DFT results

crystal	system	method	remark	result
Ir substituting for one Si atom at a depth of 0.3 Å in Ni/Si-terminated NiSi(111)	b < a < c setting, Ir relaxes off-site	BEEF-vdW on rescaled rev-vdW-DF2 geometries	the same calculation in rev-vdW-DF2 missed its lab check on pure metals	substitution energy E_sub (Ir on the Si site, elemental solid reference states) 1.02 eV; ΔE_seg (this site minus the equivalent site at 4.9 Å depth) -0.82 eV
Si-terminated hexagonal MoSi2(10-11) with one Mo atom 1.7 Å below the surface replaced by Cl	chlorine relaxes away from the ideal site	rev-vdW-DF2	this method missed its lab check on pure metals; a host atom moved far off its site; metastable, as a structure with a displaced host atom lies lower	energy to replace one molybdenum atom with chlorine, referred to gaseous HCl less half a molecule of H2 and to solid molybdenum 1.69 eV
Ge incorporated at one Si lattice site in the uppermost plane of the Si-terminated (111) facet of C54 TiSi2	unit cell with a < b < c	BEEF-vdW on rescaled rev-vdW-DF2 geometries	the same calculation in rev-vdW-DF2 missed its lab check on pure metals; the clean surface is partly reconstructed	substitution energy E_sub (Ge on the Si site, elemental solid reference states) -0.28 eV; ΔE_seg (this site minus the equivalent site at 4.4 Å depth) -0.68 eV
single nitrogen solute atom on a substitutional site 3.0 Å below the (10-10) surface of ruthenium	nitrogen relaxes away from the ideal site	r2SCAN+rVV10 on rescaled rev-vdW-DF2 geometries	the same calculation in rev-vdW-DF2 missed its lab check on pure metals	energy change on replacing one ruthenium atom with nitrogen drawn from gaseous NH3 less 3/2 H2, the removed atom going to solid ruthenium 4.18 eV; ΔE_seg (this site minus the equivalent site at 4.6 Å depth) -0.09 eV